{"compound": "ordered Cs0.5Rb0.5Cu2VS4", "space_group": "Pm", "method": "optPBE-vdW", "energy of mixing from RbCu2VS4 and CsCu2VS4 in the Ama2 structure [meV/atom]": 1.284}